Calculated properties

r2SCAN+rVV10 predicts that zinc blende AlN co-doped with 4.17% Sr and 4.17% Zr on the cation sites (stress-free, Al44Sr2Zr2N48 SQS supercell, one configuration) (remark: not checked against measurements) has a lattice parameter a of 4.437 Å. r2SCAN+rVV10 gives cubic rocksalt (B1) Zn0.67Mg0.33O doped with lanthanum on 8.33% of the cation sites, charge-balanced by vacancies on 4.17% of the cation sites (stress-free, Zn26Mg16La4O48 SQS supercell, one configuration) (remark: not checked against measurements) a lattice parameter a of 4.344 Å.